Calculated properties

Formula & Space group & Method & Remark & Result \\
\hline
CaLa2HfAs4 & P2/m & r²SCAN+rVV10 & metallic, and in good metals electrons carry most of the heat & bulk modulus divided by modulus of rigidity 1.61; longitudinal acoustic velocity 4.69 km s⁻¹; shear sound velocity 2.73 km s⁻¹; mean sound velocity v$_m$ 3.03 km s⁻¹; Debye temperature θ$_D$ 306 K; minimum lattice thermal conductivity 0.65 W/m·K \\
Sc$_3$Mg$_2$Cu$_2$ & #65 & r2SCAN meta-GGA & - & rigidity modulus 21.3 GPa; E-modulus 57.3 GPa; Poisson ratio 0.34; theoretical density 3.69 g cm⁻³; bulk modulus B 59.2 GPa; A$_U$ 4.4 \\